Calculated properties

When CoAg6 (R-3m, #166) is calculated with PET-OMat-S (machine-learned potential), the E_f is 0.22 eV per atom.

We ran MS0 on WCrSi4C6 (P3m1, #156) ((0001) in-plane biaxial strain of +2.4%) and found that its magnetization M is 0.17 Bohr magnetons per atom.